First-principles data

Calculations on VPb2I6 (C2/m) (lattice parameters set to VSn2I6 values) with r²SCAN+rVV10 yield a maximum spin magnetic moment on a single atom of 2.803 μB. With r²SCAN, we obtain for Cs2VMnF6 (Fm-3m) a maximum spin magnetic moment on a single atom of 4.461 μB. With LAK, we obtain for Ba2LaFeO6 (Fm-3m) (on the lattice of Ba2ScFeO6) a maximum spin magnetic moment on a single atom of 2.688 μB. With r²SCAN+rVV10, we obtain for MnAlF5 (Immm) a maximum spin magnetic moment on a single atom of 4.354 μB. Experimentally, MnAlF5 (phase not stated) has an ordered moment of 4.05 μB (for Mn, 1.2 K).